Simulation summary

2H-Ge0.5Si0.5 was studied in DFT-r2SCAN, where its no equals 3.508 and its index of refraction for c-polarized light equals 3.648.